Compound  Symmetry  Case  Functional  Remark  Surface energy [J/m2]  lab value
Pb  Fm-3m  (001) surface, 7.4 Å film  DFT-PBEsol  -  0.49  Pb (fcc, Fm-3m): mean surface energy = 0.61 J/m² (best value, extrapolated to 0 K)
t-ZrO2  -  (100) face, film thickness 7.2 Å  DFT-PBEsol  -  1.11  ZrO2 (tetragonal, P42/nmc): mean surface energy = 0.9 J/m² (nanostructure, surface enthalpy, nanocrystalline samples, area from XRD crystallite size, oxide melt solution calorimetry)
TiMoN  I4_1md, no. 109  (110) face, film thickness 7.4 Å  r2SCAN+rVV10  doubtful: it includes the strain energy of another functional's geometry  3.18  -
ordered Hg0.8Zn0.2Te  Imm2, no. 44  (100) face, film thickness 4.5 Å  PET-OMat-S+D3(BJ) (machine-learned potential)  -  0.26  -
Ti2CN  R-3m, no. 166  (11-20) face, film thickness 7.6 Å  DFT-PBE  -  3.09  -
gupeiite (Fe3Si)  -  (110) face, film thickness 3.9 Å  DFT-PBEsol  -  2.56  -
ordered Hf0.8Zr0.2C  C2/m, no. 12  (110) face, film thickness 9.3 Å  DFT (r2SCAN)  doubtful: it includes the strain energy of another functional's geometry  3.80  -
AlCu  P-6m2  (11-20) surface, 9.8 Å film  DFT-PBE  -  1.08  -
Au6Cu  R-3m, no. 166  (11-20) face, film thickness 5.8 Å  DFT-PBE  -  0.94  -
ordered Hf0.5Ti0.5O2  P2_1/m, no. 11  (010) face, film thickness 3.6 Å  DFT-PBEsol  doubtful: it includes the strain energy of another functional's geometry  0.69  -
IrGe  Pnma, no. 62  (010) face, film thickness 7.1 Å  DFT (r2SCAN)  -  1.73  -
epsilon-TaN  P-62m, no. 189  (10-10) face, film thickness 12.1 Å  DFT-PBE  -  2.67  -
Zr2Rh  I4/mcm, no. 140  (101) face, film thickness 10.5 Å  DFT (r2SCAN)  -  1.83  -
CoFe  P2_1/m, no. 11  (010) face, film thickness 8.0 Å  DFT-PBEsol  doubtful: it includes the strain energy of another functional's geometry  2.92  -
Ti2CoCuSb2  R3m, no. 160  (11-20) face, film thickness 6.3 Å  DFT (r2SCAN)  doubtful: it includes the strain energy of another functional's geometry  1.12  -
Pt2Ga3  P-3m1  (0001) surface, 15.6 Å film  WC  doubtful: it includes the strain energy of another functional's geometry  1.17  -
CuPt-type In0.5Ga0.5As  -  (11-20) face, film thickness 10.4 Å  DFT (r2SCAN)  -  0.59  -
Zr2N  P42/mnm  (001) surface, 8.2 Å film  DFT-PBE  doubtful: it includes the strain energy of another functional's geometry  2.19  -
ordered Zr0.5Ti0.5Si  Pmn2_1, no. 31  (010) face, film thickness 6.8 Å  DFT-PBEsol  doubtful: it includes the strain energy of another functional's geometry  2.70  -
ilmenite NaSbO3  R-3, no. 148  (11-20) face, film thickness 10.7 Å  DFT (r2SCAN)  -  1.24  -
Mg2AsI  R3m, no. 160  (11-20) face, film thickness 8.8 Å  PET-OMAD-S (machine-learned potential)  -  0.27  -
alpha-Ga2O3  R-3c  (0001) surface, 9.1 Å film  revPBE  doubtful: it includes the strain energy of another functional's geometry  0.90  -
Co3Ni2Si10  C2/m, no. 12  (100) face, film thickness 10.8 Å  PET-OMat-S (machine-learned potential)  -  1.74  -
Sc3In2N5  Immm  (010) surface, 4.6 Å film  MACE-MPA-0 (machine-learned potential)  -  1.08  -